According to r2SCAN+rVV10, YBiSe2 in R-3m has a magnetic moment of 0.0 μB per atom.

At the r2SCAN+rVV10 with independent particles and G0W0's gap level, ordered Mg0.75Zn0.25Te in No. 215 shows a Abbe number of 15.7, a spread of the onset of absorption between polarisations of 0.00 eV, an electronic permittivity by independent particles of 5.14, a limiting solar efficiency of a film 30 nm thick of 0.2 % and an absorption coefficient at 589 nm of 0.00 per μm.

According to Boltzmann equation in r2SCAN+rVV10, Ca3Se2S in Cc has a ratio of the best direction's lattice thermal conductivity to the worst's at 300 K by the Boltzmann equation in r2SCAN of 1.16, a lattice thermal conductivity in its worst direction at 300 K by the Boltzmann equation in r2SCAN of 2.68 W/(m K), a mean width of the phonons, as a share of their frequency, at 300 K by the Boltzmann equation in r2SCAN of 1.75 %, a mean lattice thermal conductivity at 300 K by the Boltzmann equation in r2SCAN of 2.93 W/(m K) and a mean lattice thermal conductivity in r2SCAN with dispersion forces at 300 K in grains of 20 nm of 1.56 W/(m K).

At the Boltzmann transport at a constant relaxation time (r2SCAN's bands fitted to HSE06's, with spin-orbit coupling) level, pyrite-type CdSe2 (temperature: 600, bands: hse06, doping: 19) shows a Seebeck coefficient with 10¹⁹ electrons per cm³ at 600 K from the bands alone of -464 μV/K, a conductivity mass with 10¹⁹ electrons per cm³ at 600 K of 0.66 mₑ, a complexity factor with 10¹⁹ electrons per cm³ at 600 K of 4.7, a peak power factor with electrons at 600 K for 10 fs of 38.5 μW/(cm K²), a peak power factor with electrons at 600 K for 10 fs along the best axis of 38.5 μW/(cm K²) and a ratio of the best axis's peak power factor with electrons at 600 K to the worst axis's at that doping of 1.0.

According to r²SCAN, CaNb2O6 (calcium metaniobate) in No. 14 has a bulk modulus of 129 GPa.

According to r²SCAN, Ba4SI3 in No. 166 has a magnetic moment of 0.0 μB per atom.

According to r2SCAN+rVV10, Cu2CdSnTe2Se2 in No. 5 has a magnetic moment of 0.0 μB per atom.

According to r²SCAN, YCu6O8Cl in Fm-3m has a largest atomic moment of 0.53 μB, a magnetisation of 0.12 T, a size of the spin polarisation at Fermi level of 97 % and a lead of parallel spins over the best other order of -6 meV per magnetic atom.